Simulation summary

With PBE+D3(BJ), we obtain for HfZrN2Cl2 in R3m a formation energy from the elements of -1.97 eV per atom.
Calculations on a two-dimensional (2D) nanosheet of ordered HfSe0.5S1.5 with optB88-vdW (remark: doubtful) yield a conduction band minimum below the vacuum level of 5.34 eV.
Calculations on the Ni-Ag-Cu compound NiAgCu2 in I-4m2 with DFT-PBEsol yield a DOS within ~0.2 eV of EF of 0.473 states/eV per atom and a Fermi-surface average of vF of 5.808 10⁵ m/s.
With PW91, we obtain for a (010)-oriented surface of barium cobalt manganese germanide (BaCoMnGe2) in Fdd2 (d_slab = 5.3 Å) a maximum local spin moment of 3.512 Bohr magnetons.
Calculations on a (10-10)-oriented surface of w-BN in P63mc (d_slab = 8.8 Å) with PET-OMAD-S (machine-learned potential) yield a γ_surf of 2.26 J m-2.
With DFT-PBEsol, we obtain for the Al-Ni compound Al3Ni in Pm-3m an isotropically averaged Drude plasma energy of 7.434 eV, a mean ρ0 × λ over crystal directions of 7.003 10⁻¹⁶ Ω m² and an alloy formation energy referenced to the Fm-3m phases of aluminum and nickel of -200.4 meV/atom.
Calculations on lithium calcium magnesium silicide (Li4CaMgSi2) in R3m with r2SCAN+D4 (remark: doubtful: it includes the strain energy of another functional's geometry) yield a formation energy from the elements of -0.26 eV per atom.
Calculations on a thin (100)-oriented layer of zirconium oxide (ZrO2) (about 8 Å thick, with selenium in place of the outermost oxygen) with RPBE yield a conduction band minimum below the vacuum level of 4.36 eV.